Simulation summary

[r2SCAN meta-GGA] Tl3Sc(AsO4)2 (P-3m1): average Bader charge of Tl = 0.80 e, average Bader charge of Sc = 2.21 e, average Bader charge of As = 2.82 e, average Bader charge of O = -1.28 e
[r2SCAN meta-GGA] Y3RhGa3Ge2 (#189): average Bader charge of Y = 1.61 e, average Bader charge of Rh = -1.33 e, average Bader charge of Ga = -0.12 e, average Bader charge of Ge = -1.57 e
[r2SCAN+U] Fe9O10 (P-1): average Bader charge of Fe = 1.53 e, average Bader charge of O = -1.38 e
[r2SCAN meta-GGA] PtCu5Zn6 (Cmmm): average Bader charge of Pt = -1.01 e, average Bader charge of Cu = -0.11 e, average Bader charge of Zn = 0.26 e
[r2SCAN+U] NiTaO4 (#109): average Bader charge of Ni = 1.51 e, average Bader charge of Ta = 3.05 e, average Bader charge of O = -1.14 e
[r2SCAN meta-GGA] Na2WTe4O12 (#15): average Bader charge of Na = 0.89 e, average Bader charge of W = 3.10 e, average Bader charge of Te = 2.42 e, average Bader charge of O = -1.21 e
[r2SCAN meta-GGA] Rh2CuSb (#225): average Bader charge of Rh = -0.45 e, average Bader charge of Cu = 0.25 e, average Bader charge of Sb = 0.64 e
[r2SCAN meta-GGA] filled skutterudite NdFe4P12: average Bader charge of Nd = 1.72 e, average Bader charge of Fe = 0.28 e, average Bader charge of P = -0.24 e